GGA-PBEsol gives Cs₂O₄Te [I4/mmm, tetragonal] (remark: doubtful: it relaxed to a cell whose proportions differ from the given one's by over 8%) a static ε_r of 19.8.
r²SCAN predicts that HfOTe [P4/nmm, tetragonal] (remark: without LO-TO splitting) has a highest optical phonon frequency at Γ of 572 1/cm.
GGA-PBEsol gives PdRuTi₄ [P4/mmm, tetragonal] (-3% biaxial strain in the (001) plane) a calculated bandgap of 0.00 eV.
HSE predicts that LiRhS₂ [P3̄m1, trigonal] has a calculated minimum direct band gap of 2.211 eV.
r²SCAN predicts that BeZn4Se4Te [Imm2] has a heat of formation of -0.77 eV per atom.
RS-DDH gives BeCd₃S₂Se₂ [R3m, rhombohedral] a calculated bandgap of 2.01 eV.
HISS predicts that Sr2LaBiO6 [R-3] (on the lattice of Ca2LaBiO6) has a lowest zone-centre optic mode frequency (negative when imaginary) of 68.63 1/cm.
HISS gives MgRh₂Ta [I4/mmm, tetragonal] an electronic DOS in a window of about ±0.2 eV centered on the Fermi energy of 0.234 states/eV per atom and a ⟨v_F⟩ of 7.729 10⁵ m/s.
PET-MAD-S 1.6 (machine-learned potential) gives S₄Te₃Y₄ [C2/m, monoclinic] a bulk modulus B of 53 GPa.
r²SCAN+D3(BJ) predicts that AgCuHgSnS4 [I-4] (+1.5% biaxial strain in the (100) plane) has a cell volume per atom of 22.7 Å³/atom.
HSE predicts that Sr4La2AlInO2 [I4/mmm] (on the lattice of Ca4La2AlInO2) has a calculated bandgap of 0.00 eV.
r²SCAN gives Al₂CoCuNi [P3m1, trigonal] a heat of formation of -0.21 eV per atom.